Calculated properties

CH3CNC(ads) → CH2CNC(ads) + H(ads) on the Ru(10-15) surface; RPBE//rev-vdW-DF2 (remark: not checked against measurements); energy of reaction with all species adsorbed separately 0.09 eV
decomposition of adsorbed MoI to Mo and I adatoms on Mo(110) precovered with 14.3 × 10¹⁴ Si atoms/cm², 1.12 nm² cell; optB88-vdW//rev-vdW-DF2 (remark: this method puts whole depositions too far uphill; the surface itself rearranges; an adsorbed state may be short-lived); energy of reaction with all species adsorbed separately 0.28 eV